r2SCAN+rVV10 run on Wulff shape of polar orthorhombic (Pca21) ZrO2, polar axis c, with water at a chemical potential of -1.0 eV from a free molecule's energy at 0 K, built from the faces (001), (010), (011), (100), (101), (110), (111) (remark: not checked against measurements) finished: area share of the (111) faces = 33 %, area share of the (100) faces = 7 %, area share of the (010) faces = 8 %, area share of the (001) faces = 16 %, area share of the (110) faces = 27 %, area share of the (011) faces = 4 %